DFT results

LaRh2P2 (space group No. 129) by r²SCAN -> lattice parameter a 4.202 Å, cell parameter along the c axis 9.605 Å
amorphous Si2N2O slab bearing NH2 (1.7 nm⁻²), OH (3.4 nm⁻²) and NH (3.4 nm⁻²), reaction PH3 → PH2* + H* (with the H going to the surface's N or O, opening one of the surface's Si-N bonds), surface cell area 1.18 nm², p = 10 Pa by transition-state theory on r2SCAN+rVV10 (remark: this method missed its lab check on sticking probabilities; its edge-sharing tetrahedra may be unusually reactive; one patch of a glass that a learned potential made; the product can fall back, so it assumes a further step that takes 1 s; the slab has a lower form) -> log10(net TOF / s⁻¹) at 150 °C, without competing reactions -18.4, log10(net TOF / s⁻¹) at 250 °C, without competing reactions -15.1, log10(net TOF / s⁻¹) at 350 °C, without competing reactions -14.3, log10(net TOF / s⁻¹) at 450 °C, without competing reactions -13.9
gas-phase ion-pair formation e⁻ + AlCl2(hfac) → AlCl2⁺ + hfac⁻ + e⁻, hfac: hexafluoroacetylacetonato by r2SCAN-D4//ωB97X-D3(BJ) (remark: not checked against measurements) -> thermochemical threshold Eth(0 K) 9.74 eV
gaseous MoCl(OEt)⁻, sextet, anion of: chloro(ethoxo)molybdenum by r2SCAN-D4//ωB97X-D3(BJ) -> electronic energy difference E(quartet) − E(sextet) 0.69 eV
clean (100)-oriented TiN surface, surface Ti atom (bonded to 5 N, and to Sn of the adsorbate; 0.1 Å below the adsorbate-free surface's top heavy atom) beside reacted Sn(NMe2)4 (split into C6H18N3Sn (on Ti) and C2H6N (on Ti)), 0.86 nm⁻² coverage by PBEsol ΔSCF on r2SCAN+rVV10 geometries (remark: its lab check passed, but had no case like this; other products may be lower) -> EB(Ti 2p3/2) − EB(substrate Ti 2p3/2) -0.07 eV
low-density a-InGaZnO4 (ρ = 5.24 g/cm³), H atom (neighbours Zn at 1.62 Å (which has 4 O), In at 2.23 Å (4 O); nearest O at 2.76 and 2.97 Å) at an O vacancy holding one H (charge 0; as H on metal; the missing O was bonded to 1 In, 1 Ga and 1 Zn; nearest metals Zn at 1.9 Å, In at 2.3 Å, Ga at 3.2 Å, In at 3.7 Å and In at 3.8 Å) by HSE06 on r2SCAN geometries (remark: not checked against measurements; a learned potential made the glass; it may ionize in a larger cell; this form is never the stable one in HSE06) -> one-third of the trace of the ¹H hyperfine tensor 23.3 MHz, ¹H hyperfine coupling tensor principal component (smallest in magnitude) 22.7 MHz, ¹H A-tensor principal value (middle by absolute value) 22.7 MHz, ¹H HFCC (largest-magnitude principal component) 24.4 MHz
α-cristobalite SiO2(101) with 4.9 single silanols per nm², Cl atom (in Cl2HHfS; bonded to Hf; one of 2 alike) of the adsorbed product of the step O-HfCl3* + H2S → O-HfCl2(SH)* + HCl (earlier: HfCl4 binds at O-H and loses Cl as HCl), coverage 0.61 per nm² by PBEsol ΔSCF on r2SCAN+rVV10 geometries (remark: its lab check passed, but had no case like this; the product may have lower forms) -> Cl 2p3/2 BE (vs. E_vac of the adsorbate-free surface, one-point calibration to experiment) 204.67 eV
the reaction SiHCl* → SiCl* + H* on W(110) by r2SCAN+rVV10//rev-vdW-DF2 (remark: not checked against measurements) -> ΔrE for separately adsorbed species -0.56 eV
the first transition state in the aqueous cleavage of the B-O bond of B(OH)F-OSi(OH)3 (a cluster model of borosilicate glass) by F⁻, 3 further explicit waters, etchant at 1 mol/L, associative path; at this point: B-F forms by ωB97M-V/SMD//B3LYP-D4 -> B-O Wiberg bond order (bond to the leaving group) 0.96, partial charge on the central B from IAO population analysis 1.02 e, charge of the departing O atom in the intrinsic atomic orbital basis -0.88 e, Wiberg bond order of the B–F bond being formed 0.15
SiCl2* on Rh(211) by rev-vdW-DF2 (remark: this method missed its lab check on binding energies; some starts fell apart, so it may be short-lived) -> adsorption free energy in the harmonic approximation at 200 °C and 10 Pa -2.56 eV, adsorption free energy in the harmonic approximation at 300 °C and 10 Pa -2.30 eV, adsorption free energy in the harmonic approximation at 400 °C and 10 Pa -2.05 eV
hydroxylated (-111)-oriented monoclinic HfO2 surface with 2.3 × 10¹⁴ terminal and 2.3 × 10¹⁴ bridging OH per cm², band of the bend of OH bonded to two Hf (the highest in wavenumber of 5 such; one mode per cell) at the reacting site after the step O-HfCl3* + H2O → O-HfCl2(OH)* + HCl (earlier: HfCl4 binds at O-H and loses Cl as HCl), cell area 1.3 nm² by PBEsol (remark: not checked against measurements; the product may have lower forms) -> infrared intensity per cell for polarization perpendicular to the surface 52 km/mol
monoclinic (P21/c) HfO2 with Al on 12.5% of the cation sites and F on 6.25% of the anion sites, stress-free, one quasi-random Hf28Al4O60F4 cell by HSE06 (remark: not checked against measurements) -> theoretical bandgap (counting any defect levels) 5.92 eV
clean Cu(111) surface, reaction SiH(NMe2)3 → SiH(NMe2)2* + NMe2* (SiH(NMe2)3 = tris(dimethylamino)silane), 0.88 nm² supercell by RPBE//r2SCAN+rVV10 (remark: r2SCAN+rVV10 missed its lab check on barriers) -> activation barrier relative to the adsorbed state 1.28 eV, energy of the transition state with respect to the separated reactants 2.46 eV
zinc-blende GeSi, platinum incorporated on the germanium sublattice, ordered structure, neutral charge state by PBEsol (remark: rough, as its electronic state depends on the k-points) -> shortest Pt–Si distance around Pt (×4) 2.32 Å
amorphous Ga2O3, O atom (bonded to 3 Ga; 2.78 Å from the defect) at an O vacancy holding one H (charge -1; as H on metal; the missing O was bonded to 4 Ga; nearest metals Ga at 1.9 Å, Ga at 2.1 Å, Ga at 2.2 Å, Ga at 2.3 Å and Ga at 3.2 Å) by r²SCAN (remark: not checked against measurements; a learned potential made the glass; metals trap two of the electrons, and in HSE06 such forms are almost never as stable as charge +1; without the cell's charged background, about 0.2 eV higher per unit of positive charge; with the core hole its sign may differ) -> initial-state O 1s core-level shift (CLS) from the mean O binding energy in the defect-free film 0.14 eV, O 1s binding energy shift in the initial-state approximation, relative to the same atom without the defect 0.21 eV
gas-phase reaction SnMe(NH2)3 → Sn(NH2)3 + Me by a collision-limit estimate on r2SCAN-D4//PBE0-D3(BJ) (remark: not checked against measurements) -> upper-bound log10 k(p→∞) at 200 °C, with k in s⁻¹ -8.1, upper-bound log10 k(p→∞) at 300 °C, with k in s⁻¹ -3.6, upper-bound log10 k(p→∞) at 400 °C, with k in s⁻¹ -0.4